Calculated properties

Compound; Space group; Theory; Heat of formation [eV per atom]
Li₅Pt₂Ge₄; P3̄m1; r2SCAN; -0.47